Simulation summary

compound, symmetry, theory, energy offset between the first and second valence bands [eV]
Rb₄KTl₃Cl₈, "R3̄m, #166", r²SCAN+rVV10, 0.00